{"formula": "Ag₂HgSiSe₄(1 0 0) surface", "sg": "I4̄2m", "case": "8.8 Å thin film", "xc": "HSE06", "mean nearest-neighbor separation [Å]": 2.379, "distance between the top and bottom atomic planes of the slab [Å]": 9.085, "closest atom–atom distance [Å]": 2.230}
{"formula": "TaW4Mo4", "sg": "I4/mmm", "case": "(100) surface, 9.5 Å film", "xc": "r²SCAN", "mean nearest-neighbor separation [Å]": 2.645, "distance between the top and bottom atomic planes of the slab [Å]": 7.765, "closest atom–atom distance [Å]": 2.539}
{"formula": "ordered W₀.₅Mo₀.₅Ge₂(0 1 0) surface", "sg": "Cmmm", "case": "16.4 Å thin film", "xc": "r²SCAN", "mean nearest-neighbor separation [Å]": 2.656, "distance between the top and bottom atomic planes of the slab [Å]": 14.95, "closest atom–atom distance [Å]": 2.630}
{"formula": "SrBiO3", "sg": "R-3", "case": "(11-20) surface, 12.2 Å film", "xc": "HSE06", "mean nearest-neighbor separation [Å]": 2.149, "distance between the top and bottom atomic planes of the slab [Å]": 11.02, "closest atom–atom distance [Å]": 1.984}
{"formula": "MgTiN2", "sg": "R-3m", "case": "(10-10) surface, 3.5 Å film", "xc": "r²SCAN", "mean nearest-neighbor separation [Å]": 1.919, "distance between the top and bottom atomic planes of the slab [Å]": 3.077, "closest atom–atom distance [Å]": 1.808}
{"formula": "WRu₂Si(1 1 0) surface", "sg": "P4/mmm", "case": "6.0 Å thin film", "xc": "r²SCAN", "mean nearest-neighbor separation [Å]": 2.510, "distance between the top and bottom atomic planes of the slab [Å]": 4.466, "closest atom–atom distance [Å]": 2.450}
{"formula": "SrAuZn2Sn", "sg": "I4mm", "case": "(100) surface, 6.7 Å film", "xc": "r²SCAN", "mean nearest-neighbor separation [Å]": 2.742, "distance between the top and bottom atomic planes of the slab [Å]": 5.242, "closest atom–atom distance [Å]": 2.541}
{"formula": "Pt₂Pd₄In(1 0 0) surface", "sg": "C2/m", "case": "8.6 Å thin film", "xc": "r²SCAN", "mean nearest-neighbor separation [Å]": 2.704, "distance between the top and bottom atomic planes of the slab [Å]": 7.806, "closest atom–atom distance [Å]": 2.680}
{"formula": "V₃B₄(0 1 0) surface", "sg": "Immm", "case": "4.5 Å thin film", "xc": "r²SCAN", "mean nearest-neighbor separation [Å]": 1.924, "distance between the top and bottom atomic planes of the slab [Å]": 3.054, "closest atom–atom distance [Å]": 1.724}
{"formula": "Hf₅RhSb₂(1 0 1) surface", "sg": "I4/mcm", "case": "12.2 Å thin film", "xc": "r²SCAN", "mean nearest-neighbor separation [Å]": 2.753, "distance between the top and bottom atomic planes of the slab [Å]": 11.20, "closest atom–atom distance [Å]": 2.537}
{"formula": "Nb2W", "case": "(001) film, about 10 Å thick, with Mo for the outermost Nb", "xc": "PBEsol", "mean nearest-neighbor separation [Å]": 2.697, "thickness d from the bottommost to the topmost atom [Å]": 7.680, "first-neighbor distance from a substitutional site to the film's host atoms [Å]": 2.645}
{"formula": "Sc₄PdZnGa₂(112̄0) surface", "sg": "R3̄m", "case": "9.3 Å thin film", "xc": "r²SCAN", "mean nearest-neighbor separation [Å]": 2.777, "distance between the top and bottom atomic planes of the slab [Å]": 7.296, "closest atom–atom distance [Å]": 2.643}
{"formula": "PtSi", "case": "(110)-oriented film, thickness ~8 Å, Ge replacing the outermost Si atoms", "xc": "PBEsol", "mean nearest-neighbor separation [Å]": 2.362, "thickness d from the bottommost to the topmost atom [Å]": 7.481, "first-neighbor distance from a substitutional site to the film's host atoms [Å]": 2.397}
{"formula": "MgAgF₄(0 0 1) surface", "sg": "P2₁/c", "case": "8.1 Å thin film", "xc": "r²SCAN", "mean nearest-neighbor separation [Å]": 1.963, "distance between the top and bottom atomic planes of the slab [Å]": 7.106, "closest atom–atom distance [Å]": 1.907}
{"formula": "HT-TiPtGe(0 0 1) surface", "case": "7.5 Å thin film", "xc": "r²SCAN", "mean nearest-neighbor separation [Å]": 2.555, "distance between the top and bottom atomic planes of the slab [Å]": 6.217, "closest atom–atom distance [Å]": 2.440}
{"formula": "Mg₂Cd₃SeTe₄(112̄0) surface", "sg": "R3m", "case": "4.5 Å thin film", "xc": "HSE06", "mean nearest-neighbor separation [Å]": 2.679, "distance between the top and bottom atomic planes of the slab [Å]": 2.915, "closest atom–atom distance [Å]": 2.515}
{"formula": "MgTi₂C(112̄0) surface", "sg": "R3m", "case": "9.2 Å thin film", "xc": "r²SCAN", "mean nearest-neighbor separation [Å]": 2.287, "distance between the top and bottom atomic planes of the slab [Å]": 7.619, "closest atom–atom distance [Å]": 1.966}
{"formula": "LaNiBi(1 1 0) surface", "sg": "F4̄3m", "case": "4.7 Å thin film", "xc": "r²SCAN", "mean nearest-neighbor separation [Å]": 2.495, "distance between the top and bottom atomic planes of the slab [Å]": 2.499}
{"formula": "V₂FeNiSn₂(1 1 0) surface", "sg": "I4̄2d", "case": "6.1 Å thin film", "xc": "PBEsol", "remark": "doubtful", "mean nearest-neighbor separation [Å]": 2.376, "distance between the top and bottom atomic planes of the slab [Å]": 4.599, "closest atom–atom distance [Å]": 2.222}
{"formula": "Ca4PdAu2Ag", "sg": "R-3m", "case": "(11-20) surface, 10.1 Å film", "xc": "r²SCAN", "mean nearest-neighbor separation [Å]": 2.951, "distance between the top and bottom atomic planes of the slab [Å]": 8.024, "closest atom–atom distance [Å]": 2.868}
{"formula": "VWGe4", "sg": "P4/mmm", "case": "(110) surface, 9.3 Å film", "xc": "r²SCAN", "mean nearest-neighbor separation [Å]": 2.620, "distance between the top and bottom atomic planes of the slab [Å]": 7.203, "closest atom–atom distance [Å]": 2.562}
{"formula": "AgCuF6", "sg": "R-3", "case": "(11-20) surface, 10.5 Å film", "xc": "PBEsol", "mean nearest-neighbor separation [Å]": 1.855, "distance between the top and bottom atomic planes of the slab [Å]": 10.51, "closest atom–atom distance [Å]": 1.727}
{"formula": "YbB6", "sg": "Pm-3m", "case": "(110) surface, 14.5 Å film", "xc": "r²SCAN", "mean nearest-neighbor separation [Å]": 1.839, "distance between the top and bottom atomic planes of the slab [Å]": 13.35, "closest atom–atom distance [Å]": 1.623}
{"formula": "CaY₃(0001) surface", "sg": "P6₃/mmc", "case": "11.4 Å thin film", "xc": "r²SCAN", "mean nearest-neighbor separation [Å]": 3.563, "distance between the top and bottom atomic planes of the slab [Å]": 8.953, "closest atom–atom distance [Å]": 3.535}
{"formula": "CaYPt2", "sg": "P4/mmm", "case": "(110) surface, 9.8 Å film", "xc": "r²SCAN", "mean nearest-neighbor separation [Å]": 2.869, "distance between the top and bottom atomic planes of the slab [Å]": 7.562, "closest atom–atom distance [Å]": 2.799}
{"formula": "BaAu3Si", "sg": "R3m", "case": "(11-20) surface, 16.9 Å film", "xc": "r²SCAN", "mean nearest-neighbor separation [Å]": 2.615}
{"formula": "CaPtGe", "sg": "P-62m", "case": "(10-10) surface, 12.1 Å film", "xc": "r²SCAN", "mean nearest-neighbor separation [Å]": 2.706, "distance between the top and bottom atomic planes of the slab [Å]": 11.08, "closest atom–atom distance [Å]": 2.534}
{"formula": "CaNiO3", "sg": "I4/mcm", "case": "(100) surface, 5.0 Å film", "xc": "r²SCAN", "mean nearest-neighbor separation [Å]": 1.914, "distance between the top and bottom atomic planes of the slab [Å]": 4.399, "closest atom–atom distance [Å]": 1.740}
{"formula": "Ti₃Mo₂", "case": "(0001)-oriented film, approximately 9 Å thick, {111} in cubic notation, with manganese replacing the outermost titanium", "xc": "PBEsol", "mean nearest-neighbor separation [Å]": 2.460, "thickness d from the bottommost to the topmost atom [Å]": 7.062, "first-neighbor distance from a substitutional site to the film's host atoms [Å]": 2.217}
{"formula": "LiCeCu2P2", "sg": "P-3m1", "case": "(11-20) surface, 7.9 Å film", "xc": "PBEsol", "mean nearest-neighbor separation [Å]": 2.426, "distance between the top and bottom atomic planes of the slab [Å]": 6.058, "closest atom–atom distance [Å]": 2.303}
{"formula": "Nb₂NiGe₂(1 0 0) surface", "sg": "C2/m", "case": "8.6 Å thin film", "xc": "r²SCAN", "mean nearest-neighbor separation [Å]": 2.480, "distance between the top and bottom atomic planes of the slab [Å]": 7.975, "closest atom–atom distance [Å]": 2.296}
{"formula": "V", "sg": "Fd-3m", "case": "(001) surface, 6.3 Å film", "xc": "r²SCAN", "mean nearest-neighbor separation [Å]": 2.326, "distance between the top and bottom atomic planes of the slab [Å]": 5.092, "closest atom–atom distance [Å]": 1.942}